Computed values

crystal; space group; theory; result; experiment
Ca6AgSi2; Immm; r2SCAN meta-GGA; "shortest Si–Si bond length 2.41 Å; nearest-neighbour bond length d(Ca–Si) 2.99 Å; nearest-neighbour bond length d(Ca–Ag) 3.27 Å"; -
hexagonal Hf₃Ti₂As₃; P6₃/mcm, hexagonal; r2SCAN meta-GGA; "absolute value of eQV_zz/h at the titanium nucleus 11.2 MHz; frequency of the uppermost Ti NQR line 2.39 MHz; As-site Vzz 5.13 ×10²¹ V/m²; EFG asymmetry (As) 0.22; absolute value of eQV_zz/h at the arsenic nucleus 38.6 MHz; frequency of the uppermost As NQR line 19.4 MHz"; -
Pd4AuAl; C2/m; r2SCAN meta-GGA; DOS at EF with SOC 0.38 per eV per atom; -
Zn(AsF6)F; Imma; r2SCAN meta-GGA; "n-type DOS effective mass 0.72 m₀; conduction band effective density of states Nc at 300 K 1.5e+19 cm⁻³; CB1–CB2 separation 1.46 eV; hole mass 2.5 m₀; hole DOS mass mdh 3.0 m₀; hole effective density of states (Nv) at 300 K 1.3e+20 cm⁻³"; -
trigonal Sr₆Pd₂Au; P3̄1m, trigonal; r2SCAN meta-GGA; "Re(ε) at 633 nm -8.5; imaginary part of the dielectric function at 633 nm 9.4"; -
monoclinic CrMnZn₂; Pm, monoclinic; r2SCAN meta-GGA; "unscreened plasma frequency 3.68 eV; rms Fermi velocity ⟨v_F²⟩^(1/2) 4.29 ×10⁵ m/s; product of resistivity and mean free path 16.7 ×10⁻¹⁶ Ω m²; minimum plasma frequency 2.83 eV; maximum Drude plasma frequency 4.77 eV; product of resistivity and electron mean free path along the most favourable axis 10.2 ×10⁻¹⁶ Ω m²"; -
monoclinic Pt₃In₂Ga₂; C2/m, monoclinic; r2SCAN meta-GGA; atomic volume 18 A^3/atom; -
tetragonal ZnIn₄; I4/mmm, tetragonal; r2SCAN meta-GGA; "400–700 nm absorption cross section per volume of a sphere in water in the small-particle limit 2.9 μm²/μm³; 700–1350 nm absorption cross section per volume of a sphere in water in the small-particle limit 0.79 μm²/μm³"; -
tetragonal ZrInAl; I4₁/amd, tetragonal; r2SCAN meta-GGA; "elastic stiffness C11 182 GPa; elastic stiffness C12 73.3 GPa; elastic stiffness C13 52.9 GPa; elastic stiffness C33 178 GPa; elastic stiffness C44 67.4 GPa; elastic stiffness C66 85.8 GPa"; -
Hf4NbIr3; I4/mmm; r2SCAN meta-GGA; "elastic shear modulus 76.6 GPa; E 204 GPa; negative ratio of transverse to axial strain 0.33; ρ 16.3 g/cm^3; bulk modulus −V(∂P/∂V) 201 GPa; A^U 0.10"; -
monoclinic AgMnSe₂; Pm, monoclinic; r2SCAN meta-GGA; electron band mass 0.79 m₀; -
LaTiSi2O7; C2; r2SCAN+U; "mean atoms-in-molecules (AIM) basin volume for La 18.3 Å^3; mean atoms-in-molecules (AIM) basin volume for Ti 8.7 Å^3; mean atoms-in-molecules (AIM) basin volume for Si 2.8 Å^3; mean atoms-in-molecules (AIM) basin volume for O 14.9 Å^3"; -
cubic SrCaMnWO₆; F4̄3m, cubic; r2SCAN+U; electron band mass 2.20 m₀; -
Li2YPO; P4/mmm; r2SCAN meta-GGA; energy separation ΔE to the next valence band 0.00 eV; -
orthorhombic VFeSi; Pnma, orthorhombic; r2SCAN meta-GGA; "Si-site Vzz -1.40 ×10²¹ V/m²; EFG asymmetry (Si) 0.74"; -
monoclinic ZrI₄; C2/c, monoclinic; r2SCAN+rVV10; "Zr-site Vzz -2.34 ×10²¹ V/m²; EFG asymmetry (Zr) 0.52; absolute value of eQV_zz/h at the zirconium nucleus 9.97 MHz; frequency of the uppermost Zr NQR line 2.85 MHz"; -
SrAlH5; Pbcm; r2SCAN with spin–orbit coupling; "valence-band spin splitting 0.00 meV; valence-band spin-splitting strength αv 0.00 eV Å; magnitude of the conduction-band spin splitting 0.00 meV; linear spin-splitting coefficient of the conduction band 0.00 eV Å"; -
tetragonal Ba₂SrCr₂O₆; I4/mmm, tetragonal; r2SCAN+U; ΔHf -2.7 eV per atom; -
Mo2N; Pbcn; r2SCAN meta-GGA; B0 308 GPa; Mo2N (phase not stated): bulk modulus 301 GPa
orthorhombic Zr₃Si; Pnma, orthorhombic; r2SCAN meta-GGA; "bare conduction-electron plasma energy Ep 2.32 eV; lowest principal unscreened plasma frequency 1.91 eV; lowest plasmon energy 16.69 eV; solar absorptance of an opaque sample 44 %; light transmittance τv of a 10 nm layer 23 %; width of the hyperbolic frequency range 0.00 eV"; -
triclinic BaRh₂F₁₂; P1̄, triclinic; r2SCAN+rVV10 shifted to the HSE06 gap; "long-wavelength refractive index 1.99; electronic contribution to the dielectric constant 3.96; n(589 nm) 3.12; birefringence in the long-wavelength limit 0.121; birefringence Δn at 589 nm 0.536; direct absorption edge (α = 1 μm⁻¹) 2.03 eV"; -
cubic MnCoNiZn; F4̄3m, cubic; r2SCAN with spin–orbit coupling; "Mn orbital moment for magnetization along the a axis 0.008 Bohr magnetons; Co orbital moment for magnetization along the a axis 0.039 Bohr magnetons; Ni orbital moment for magnetization along the a axis 0.019 Bohr magnetons"; -
Ag2InGa; R-3m; r2SCAN meta-GGA; density of states at the Fermi level 0.33 per eV per atom; -
tetragonal SrSnF₄; P4/mmm, tetragonal; r2SCAN meta-GGA; "me* in the ab plane 0.53 m₀; effective electron mass in the c direction 0.51 m₀"; -